First-principles data

Zn₂GaSe₃Cl [P1] was studied in DFT-LDA, where its theoretical density equals 4.93 g/cm3. Within HSE06+D3, Pb₂Cu₂Ge₃O₉ [P3] is found to have a magnetic moment per atom of 0.00 Bohr magnetons per atom. Within HSE06+D3, CaPbHg₃Cl₁₂ [C2] is found to have a mean atomic volume of 28.0 Å³ per atom. Within PBE barriers and bonds in kinetic Monte Carlo, Cu grown on Pd(100) at 370 K with a deposition rate of 0.001 ML/s is found to have a log10 of the island density in cm⁻² of 12.14 and an exposed seed area fraction after 1 ML of deposition of 0.593 %. Within DFT (PBEsol), Ga knocked out of GaP at −1% strain is found to have a relaxation volume per defect pair of -3.64 Å³. Within r2SCAN+rVV10, TlHF₂ [I4/mcm] is found to have a theoretical density of 6.82 g/cm3, an E_hull (compound itself excluded from the hull) of -12 meV per atom and an atomization energy per atom of 3.46 eV per atom. The Hᵢ defect in Cs₂Cu₂ZrTe₄ [C222] was studied in the study of a defect (r2SCAN, against HSE06's band edges), where its E_form (mid-gap Fermi level, growth conditions favoring the defect) equals 1.79 eV and its formation energy of interstitial H⁺ with the Fermi level at the valence band maximum (H₂ gas reference) equals 1.05 eV. MgCN₂ [R3̄m] was studied in r2SCAN meta-GGA, where its theoretical density equals 2.46 g/cm3, its E_hull (compound itself excluded from the hull) equals -317 meV per atom and its atomization energy per atom equals 5.48 eV per atom. Within r2SCAN meta-GGA, EuZn2P2 [P-3m1] is found to have a theoretical density of 5.82 g/cm3, an E_hull (compound itself excluded from the hull) of -90 meV per atom, an atomization energy per atom of 3.24 eV per atom and a N(EF) of 0.13 per eV per atom. BeIn₂S₄ [P2₁/m] was studied in r2SCAN+rVV10, where its magnetic moment per atom equals 0.00 Bohr magnetons per atom. Within r2SCAN+rVV10, Ca₂CuCd₂P₃ [P6̄m2] is found to have a theoretical density of 4.53 g/cm3 and an atomization energy per atom of 3.41 eV per atom. Within DFT (PBE), BaLaS₂ (101̄7) [R3̄m] is found to have a work function φ of 2.47 eV.